First-principles data

V2Mo2S7Se (Pm), under uniaxial strain of -2% in the [001] direction by PBE+D3(BJ) → largest V–ligand distance in the first coordination shell 2.347 Å, average transverse strain 0.115 %
Ni2Pd3MnFe2 (Amm2) by vdW-DF2 (remark: not the ground state) → volume per atom 14.7 Å³ per atom
Mo3Ge2Si4 (Fmm2) by DFT (PBEsol) → volume per atom 13.8 Å³ per atom
Ni3Co3Fe2 (Pmmm) by DFT-LDA → mean density of states in a window of roughly ±0.2 eV centred on EF 0.921 states/eV per atom, spin polarization around the Fermi energy -51.82 %, largest on-site spin moment 2.618 μB
HfGe2SiO8 (C2/m) by DFT (PBEsol) → volume per atom 9.7 Å³ per atom
HfSi (Cmmm) by DFT (PBE) → ρ_calc 9.702 g cm⁻³, ⟨dNN⟩ 2.720 Å, a-axis length 3.896 Å, lattice constant b 4.781 Å, length of lattice vector c 3.796 Å, ⟨dNN⟩ (Hf site, 12-fold coordination) 2.952 Å [experimental value: HfSi (Pnma): density 10.28 g/cm³ (X-ray)]
SnPbCs2Cl6 (P4/m), uniaxial strain ∥ [110]: -3%, transverse dimensions constant by HSE06@PBE → calculated min. direct gap 1.850 eV
WMo (Cmmm) by DFT (PBE) → volume per atom 15.9 Å³ per atom